crystal	symmetry	measured	theory	remark	result
Cs<sub>2</sub>KNiO<sub>3</sub>	P2<sub>1</sub>/m	-	r2SCAN	-	density 4.04 g/cm^3; energy above the lowest-energy combination of other phases 21 meV per atom; crystal binding energy relative to isolated atoms 3.48 eV atom⁻¹
CoFeVO5	C2/c	-	r2SCAN	-	net magnetization 0.00 μB/atom
Cs<sub>2</sub>Ta<sub>3</sub>I<sub>5</sub>Br<sub>4</sub>	C2/m	-	rev-vdW-DF2	-	calculated electronic band gap 1.28 eV
TiTaC<sub>2</sub>	P6<sub>3</sub>/mmc	-	r2SCAN	-	average volume per atom 10.6 Å3/atom
BaCrO<sub>2</sub>	P4/mmm	-	r²SCAN+U	-	ΔH<sub>f</sub> -2.41 eV atom⁻¹
W2ON2	R3m	-	r²SCAN+rVV10	-	calculated electronic band gap 0.00 eV
LaSCl	Pnma	LaSCl (orthorhombic, α-CeSI type, Pbca): density 4.16 g/cm³ (X-ray density, X-ray powder diffraction)	r2SCAN	-	density 4.56 g/cm^3; energy above the lowest-energy combination of other phases 31 meV per atom; crystal binding energy relative to isolated atoms 5.35 eV atom⁻¹
Na<sub>5</sub>Cu<sub>2</sub>Ni<sub>3</sub>O<sub>10</sub>	C2/m	-	r²SCAN+U	the magnetic order is undecided	net magnetization 0.05 μB/atom
bismuthinite (Bi2S3)	Pnma	band gap 1.3 eV (298 K)	DD-r²SCANH with spin-orbit coupling	-	calculated electronic band gap 1.58 eV
CrNbO4	Imma	-	HSE06	-	ΔH<sub>f</sub> -2.57 eV atom⁻¹
LuRu2B2	Fddd	-	r2SCAN	-	average volume per atom 13.9 Å3/atom
Rh<sub>2</sub>Te	Pnma	-	r2SCAN	-	G 35 GPa; modulus of elasticity in tension 99 GPa